Calculated properties

Formula, Symmetry, System, Theory, Calculated band gap [eV], expt.
hydrophilite (CaCl2), -, "(001) facet, 10.3 Å film", hybrid DFT (HSE06), 6.2, "bulk CaCl2 (Pnnm): band gap = 10.5 eV (single crystal, XPS and quantum yield)"
BaSrF2I2, P21/m, "(010) surface, 9.1 Å film", HSE06@PBE, 5.2, -
C15 ScAl2, "Fd-3m, cubic", -, DFT (r2SCAN), 0.0, "band gap = 0 eV (C15 (Cu2Mg type), a metal, no gap)"
TaNbN2, "P-6m2, hexagonal", "(11-20) facet, 7.4 Å film", DFT-LDA, 0.0, -